harmonic transition-state theory on r²SCAN+rVV10//rev-vdW-DF2 gives the reaction Ru(chd)(CO)3* → Ru(CO)3* + chd* on Ru(10-15) precovered with 5.9 NH per nm² (1.69 nm² cell, chd: 1,3-cyclohexadiene) (remark: the same calculation in rev-vdW-DF2 missed its lab check on clean surfaces' barriers; the layer rearranges into a higher form than its reference, and a lower one may exist; an adsorbed state may be short-lived; the search may have missed a lower arrangement of the layer; DFT didn't follow the whole path; may be too fast, as any rise to the separated fragments isn't counted) a lg(k$_{fwd}$/s⁻¹) at 200 °C of -1.2, a lg(k$_{fwd}$/s⁻¹) at 300 °C of 1.3 and a lg(k$_{fwd}$/s⁻¹) at 400 °C of 3.0.

harmonic transition-state theory on RPBE//rev-vdW-DF2 gives the reaction Ir(EtCp)(chd)* → Ir(cyclo[C(CHCH3)CHCHCHCH])(chd)* + H* on Ir(211) precovered with 7.7 O per nm² (1.82 nm² cell, chd: 1,3-cyclohexadiene) (remark: an adsorbate's ring lies on the surface, and has nearly left its metal; DFT didn't follow the whole path; may be too fast, as any rise to the separated fragments isn't counted; the reactant is unbound in this method, so this means little) a lg(k$_{fwd}$/s⁻¹) at 200 °C of 7.4, a lg(k$_{fwd}$/s⁻¹) at 300 °C of 8.3 and a lg(k$_{fwd}$/s⁻¹) at 400 °C of 9.0.

harmonic transition-state theory on optB88-vdW//rev-vdW-DF2 gives the decomposition of *RhH(PF$_3$)$_4$ to *RhH(PF$_3$)$_3$ and *PF$_3$ on CO-modified Rh(111) (CO coverage 5.7 nm⁻²) (1.57 nm² cell) (remark: the same calculation in rev-vdW-DF2 missed its lab check on clean surfaces' barriers; may be too fast, as any rise to the separated fragments isn't counted) a lg(k$_{fwd}$/s⁻¹) at 200 °C of 12.1, a lg(k$_{fwd}$/s⁻¹) at 300 °C of 12.2 and a lg(k$_{fwd}$/s⁻¹) at 400 °C of 12.3.